Calculated properties

Bi2O2(SO4) [C2/c], Cr on Bi's site by r2SCAN, against HSE06's band edges → defect's donor level, below the conduction-band bottom 2.66 eV, defect's acceptor level, above the valence-band top 2.84 eV, defect's deepest level, from the nearer band edge 1.37 eV